DFT results

rev-vdW-DF2//r2SCAN+rVV10 run on W(CO)6 adsorption on Si(100)-2×1 with a single F on each atom of every dimer, molecular adsorption, coverage 0.85 nm⁻² (remark: not checked against measurements) finished: energy of adsorption, negative when adsorption is favorable = -0.51 eV
rev-vdW-DF2//r2SCAN+rVV10 run on β-ZrF4(100) with one extra ZrF4 unit, reaction Zr* + 4 F* + Hdmae(g) → ZrF3(dmae)(g) + HF(g) (dmae = 2-dimethylaminoethoxide) at the added Zr atom (originally bonded to 6 F), surface unit cell of 1.54 nm² (remark: r2SCAN+rVV10 missed its lab check on which materials etch) finished: overall reaction energy per removed atom = 1.14 eV
DD-PBE0 on HSE06 geometries run on α-Al2O3 (space group R-3c), pair made of zinc at the aluminum position and magnesium at the aluminum position, charge 0, spin 1, about C1 symmetry, nucleus: Mg with 6 O at 1.93 to 2.07 Å, part of the defect, 1.99 Å from the atom with the most spin (remark: the isotropic part lacks core polarization) finished: isotropic hyperfine constant a(²⁵Mg) = 1.92 MHz, anisotropic ²⁵Mg hyperfine coupling constant b (A∥ = a + 2b) = 0.14 MHz
B3LYP-D4/C-PCM run on third transition state in the aqueous cleavage of the Si-O bond of Si(OH)3-OCH3 (a cluster model of deposited SiO2) by H3PO4, 3 further explicit waters, etchant at 1 mol/L, associative path; at this point: Si-O breaks finished: d(Si–O) for the bond to the leaving group = 2.290 Å, imaginary-mode frequency ν_i (magnitude) = 130 cm-1